Task: estimate the DD-PBE0 on HSE06 geometries result for a nearest-neighbor N_O–N_O pair in monoclinic HfO₂ (P2₁/c) (charge +2, spin 1, on the O site with 3 Hf at a mean 2.08 Å and the O site with 3 Hf at a mean 2.08 Å, about C1 symmetry, nucleus: Hf with 5 O at 2.01 to 2.16 Å and 2 N at 2.22 to 2.35 Å, 2.22 Å from the atom with the most spin).
Answer: N↑ − N↓ in the atom's Voronoi cell 0.079 electrons

Q: What does r2SCAN on HSE06 geometries give for N on C's site next to a vacancy of C in 4H-SiC (P63mc) (4H polytype, charge 0, spin 1/2, on the hexagonal site of C and the quasi-cubic site of C, about Cs symmetry, nucleus: C with 4 Si at 1.87 to 1.90 Å, 1.88 Å from the atom with the most spin, mean of 2 alike)?
A: The N↑ − N↓ in the atom's Voronoi cell is 0.069 electrons.

Q: What does PBEsol on HSE06 geometries give for an Al_Si center in β-Si₃N₄ (P6₃/m) (charge 0, spin 1/2, about Cs symmetry, nucleus: Si with 4 N at 1.73 to 1.74 Å, 4.25 Å from the atom with the most spin, mean of 2 alike)?
A: The N↑ − N↓ in the atom's Voronoi cell is -0.001 electrons.

Task: estimate the DD-PBE0 on HSE06 geometries result for a nearest-neighbor Zn_Si–Ga_Si pair in Si (charge 0, spin 1/2, about Cs symmetry, nucleus: Si with 1 Zn at 2.32 Å and 3 Si at 2.33 to 2.36 Å, 4.06 Å from the atom with the most spin) (remark: probably depends on the cell's size).
Answer: N↑ − N↓ in the atom's Voronoi cell 0.004 electrons

Task: estimate the HSE result for a Cu_Si center in alpha-quartz SiO₂ (P3₂21) (charge 0, spin 3/2, about C2 symmetry, nucleus: Si with 4 O at 1.61 Å, 5.84 Å from the atom with the most spin, mean of 2 alike).
Answer: N↑ − N↓ in the atom's Voronoi cell 0.001 electrons